Computed values

tetragonal ScHfIr2(110) surface [P4/mmm], thickness t = 11.0 Å by HSE06 => calculated energy band gap 0.00 eV
monoclinic Y2PdGa2 [C2/m] by BEEF-vdW => calculated energy band gap 0.00 eV
rhombohedral Cs4ZnAs2(11-20) surface [R-3m], thickness t = 9.2 Å by HISS+SOC => calculated energy band gap 0.90 eV
monoclinic AgCuO2(001) surface [P21/c], thickness t = 12.0 Å by PBEsol+D3 => calculated energy band gap 0.00 eV